- Ni (space group Fm$\bar{3}$m), Y on Ni's site at the 1/2⟨110⟩ edge dislocation, dislocation with b = 1/2⟨110⟩ lying along ⟨112⟩ in the (111) slip plane, defect–image distance 8.7 Å along the line: RPBE distance from Y to its nearest atom (at the core) 2.71 Å, Löwdin charge of Y (at the core) -0.31 e, Hirshfeld moment of Y (at the core) 0.16 μB, distance of its best site from the core's centre 2.8 Å, excess Voronoi volume of its best site in the clean core 4.4 %
- Mo (space group Im-3m), Y on Mo's site at the 1/2⟨111⟩ edge dislocation, Burgers vector 1/2⟨111⟩, line along ⟨112⟩, glide plane (110), one defect per 7.7 Å of line: DFT (PBEsol) distance from Y to its nearest atom (in the bulk) 2.78 Å, Löwdin charge of Y (in the bulk) -0.48 e
- an extra Y atom in hydrogenated amorphous silicon carbonitride (SiCN:H) with 39% H, charge +3, mean over cells' lowest sites: r2SCAN meta-GGA (remark: this method missed its lab check; the glass is a bond-switching model) distance from Y to its nearest atom 2.22 Å